compound	symmetry	functional	result
Be2 F8 Pu1 Rb1	R32, no. 155	r2SCAN	spacing of the two lowest conduction bands in the spin channel of the CBM 0.00 eV; ΔE from CBM to opposite-spin CBM 1.57 eV; valence band DOS mass 32 m_0; effective density of states in the valence band at room temperature 4.5e+21 cm⁻³; energy offset ΔE to the next same-spin valence band 0.21 eV
SrPaF6	Fm-3m	r2SCAN	spacing of the two lowest conduction bands in the spin channel of the CBM 0.00 eV; ΔE from CBM to opposite-spin CBM 0.03 eV; valence band DOS mass 31 m_0; effective density of states in the valence band at room temperature 4.3e+21 cm⁻³